PBEsol on r2SCAN+rVV10 geometries gives a perovskite cell of 8 SrZrO<sub>3</sub> units with 6 of its strontium atoms replaced by calcium (stress-free crystal modeled by one SQS with P21/m symmetry, pseudocubic lattice constants a ≤ b ≤ c) (remark: not checked against measurements) an average a-axis dynamical effective charge of calcium of 2.37 e, a ⟨Z*<sub>bb</sub>⟩ of Ca of 2.39 e, an average Born effective charge of Ca along the c axis of 2.53 e, an average a-axis dynamical effective charge of strontium of 2.38 e, a ⟨Z*<sub>bb</sub>⟩ of Sr of 2.63 e and an average Born effective charge of Sr along the c axis of 2.34 e.